[an independent-particle absorption spectrum with spin-orbit coupling (PBE, with HSE06's shift)] PbThF8 in P-1, gap: HSE06, wavelength: 589, thickness: 500: Abbe number with spin-orbit coupling = 39.4